Calculated properties

B2GP-PLYP-D3(BJ)//ωB97X-D3(BJ) gives gaseous WS3 (name: tungsten trisulfide) (remark: not checked against measurements) an EA_v of 3.06 eV and an EA (adiabatic) of 3.37 eV.

HISS gives fluorine substituting for oxygen in amorphous indium gallium oxide with In:Ga = 1:1 (per-site values, averaged) (remark: a learned potential made the glass; not checked against measurements; the sites that gave a value needn't be typical) an O vacancy filling energy relative to ½F$_2$ (q = 0 empty, q = +1 filled, E$_F$ at the CBM, negative if exothermic) of -4.41 eV and an O vacancy filling energy relative to ½F$_2$ (q = +2 empty, q = +1 filled, E$_F$ at the CBM, negative if exothermic) of -5.20 eV.

r²SCAN-D4/SMD//B3LYP-D4 with 12 explicit outer waters predicts that the reaction [In(H$_2$PO$_4$)(H$_2$O)$_5$]²⁺ ⇌ [In(HPO$_4$)(H$_2$O)$_5$]⁺ + H⁺ in aqueous solution (ligand, in any protonation state: phosphate) (remark: the same calculation in ωB97M-V/SMD missed its lab check; the method's mean absolute error on like measurements is 2.6 log units) has a pKa (25 °C) of -1.3.

DFT (r2SCAN) gives an O atom (bonded to 1 In, 1 Ga and 1 Zn; 2.95 Å from the defect) (the higher in shift of 2 such) at an O vacancy holding one H (charge +1; as H on metal; the missing O was bonded to 2 In, 1 Ga and 1 Zn; nearest metals Ga at 1.7 Å, In at 2.1 Å, In at 2.6 Å, Zn at 2.6 Å and Ga at 3.7 Å) in amorphous In-Ga-Zn-O (In:Ga:Zn = 1:3:2) (remark: not checked against measurements; a learned potential made the glass; without the cell's charged background, about 0.2 eV higher per unit of positive charge; with the core hole its sign may differ) a ΔE$_B$(O 1s, initial state) with respect to the pristine-film O average of 0.15 eV and an initial-state contribution to the O 1s binding energy shift, referenced to the same atom with no defect present of 0.14 eV.

ωB97M-V//ωB97X-D3(BJ) gives the gas-phase dissociative electron attachment e⁻ + Mo(allyl)(CO) → Mo(CO) + allyl⁻ (remark: not checked against measurements; a ground state's spin is unsure) a thermodynamic energy threshold E$_{thr}$ at 0 K of 2.45 eV.

r²SCAN+rVV10 predicts that GaEt3 adsorbed on bare Pt(111) (undissociated, 0.94 molecules/nm²) (remark: at best metastable, as a reacted form is lower in r2SCAN+rVV10) has a shortest Ga(adsorbate)-Pt(surface) bond length of 2.69 angstrom, a largest Ga-C bond length change, adsorbed minus free molecule of 0.030 angstrom and a largest C-H bond length change, adsorbed minus free molecule of 0.020 angstrom.

optB88-vdW//rev-vdW-DF2 predicts that HF* → F* + H* on F-precovered Ru(0001) (9.8 F atoms/nm²) (1.02 nm² surface supercell) (remark: the same calculation in rev-vdW-DF2 missed its lab check on clean surfaces' barriers; the barrier may be too high, as the path starts above the reactants' lowest state; the layer rearranges into a higher form than its reference, and a lower one may exist; it binds differently on the clean surface) has a difference in gas-referenced transition-state energy between the covered and clean surfaces (covered − clean) of 0.71 eV.

DFT (LDA) predicts that undoped tetragonal HfO$_2$ (P42/nmc) with charge-uncompensated vacancies on 1.56% of O sites (relaxed lattice, Hf$_{32}$O$_{63}$ simulation cell) (remark: the same calculation in r2SCAN+rVV10 missed its lab check) has an E − E_Pca2_1 of 65.8 meV per formula unit.